Simulation summary

cubic Ba2ZnTaO6 in No. 225 / DFT-r2SCAN / magnitude of the spin contribution to the oxygen magnetic moment in the presence of SOC 0.00 Bohr magnetons / total spin magnetization with SOC 0.00 μB per formula unit
orthorhombic Mn2Ni3Pt3 in No. 47 / DFT-r2SCAN / formation energy per atom -0.41 eV atom⁻¹
tetragonal RaCe2CoS5 in No. 140 / DFT-r2SCAN / average electron effective mass 3.30 m_0
triclinic C16H15N3S2 in No. 2 / r2SCAN+rVV10 / effective electron mass at 6° to the a direction 2.5 m_0 / electron effective mass at 5° from the normal to the ac plane 5.7 m_0 / effective mass m_n* for electrons 10° away from the c axis 14 m_0
monoclinic PbHf(AsO4)2 in No. 12 / DFT-r2SCAN / hole effective mass along a direction 5° from [10−1] 1.0 m_0 / hole effective mass along a direction 2° from [101] 2.2 m_0 / hole eff. mass (b direction) 4.3 m_0
tetragonal Nb3Pd2Cu in No. 123 / DFT-r2SCAN / electronic density of states at the Fermi level N(E_F) 0.66 per eV per atom
triclinic C15H16O4S in No. 2 / r2SCAN+rVV10 / second-order elastic constant C45 -3.6 GPa / second-order elastic constant C46 -0.7 GPa / second-order elastic constant C56 -0.1 GPa
AgSbO3 in Fd-3m / DFT-r2SCAN / B/G 2.00 / longitudinal speed of sound 6.05 km/s / transverse elastic wave velocity v_t 3.32 km/s / Debye-averaged speed of sound 3.70 km/s / θ_D 461 K / minimal lattice thermal conductivity (k_min) 1.2 W/m·K